indium gallium oxide (InGa3O6) (R3, rhombohedral), carriers: electrons | PBEsol, with HSE06's band energies | acoustic phonons' share of the electrons' resistance, to the nearest 5% 10 % | electrons' density-of-states mass on HSE06's bands 0.24 mₑ
Th2CO2 (P-3m1), carriers: both | PBEsol, with HSE06's band energies | acoustic phonons' share of the electrons' resistance, to the nearest 5% 5 % | electrons' density-of-states mass on HSE06's bands 1.40 mₑ | hole mobility from full matrix elements, along the best axis 8 cm²/(V s) | hole mobility in the basal plane, where the crystal is tetragonal, trigonal or hexagonal 6 cm²/(V s) | hole mobility along c, where the crystal is tetragonal, trigonal or hexagonal 8 cm²/(V s) | weighted hole mobility, the mobility times the density-of-states mass to the power 3/2 87 cm²/(V s)
NiAs-type BaO, carriers: electrons | PBEsol, with HSE06's band energies | acoustic phonons' share of the electrons' resistance, to the nearest 5% 0.00 % | electrons' density-of-states mass on HSE06's bands 1.24 mₑ
α-PbO (P4/nmm) | PBEsol, with HSE06's band energies | acoustic phonons' share of the electrons' resistance, to the nearest 5% 10 % | momentum relaxation time of electrons 33 fs | electron mobility from full matrix elements, along the best axis 160 cm²/(V s) | size of the Seebeck coefficient with 10¹⁸ electrons per cm³, by that model 370 μV/K | electrons' density-of-states mass on HSE06's bands 0.59 mₑ | acoustic phonons' share of the holes' resistance, to the nearest 5% 15 %
tungsten selenide (WSe2) (P-6m2, hexagonal), carriers: electrons | PBEsol, with HSE06's band energies | acoustic phonons' share of the electrons' resistance, to the nearest 5% 20 % | electrons' density-of-states mass on HSE06's bands 1.05 mₑ
SmBi3O6 (R3) | PBEsol, with HSE06's band energies | acoustic phonons' share of the electrons' resistance, to the nearest 5% 5 % | momentum relaxation time of electrons 8 fs | electron mobility from full matrix elements, along the best axis 19 cm²/(V s) | size of the Seebeck coefficient with 10¹⁸ electrons per cm³, by that model 580 μV/K | electrons' density-of-states mass on HSE06's bands 3.13 mₑ | electron mobility in the basal plane, where the crystal is tetragonal, trigonal or hexagonal 19 cm²/(V s)
alpha-Ga2O3, carriers: electrons | PBEsol, with HSE06's band energies | acoustic phonons' share of the electrons' resistance, to the nearest 5% 5 % | electrons' density-of-states mass on HSE06's bands 0.26 mₑ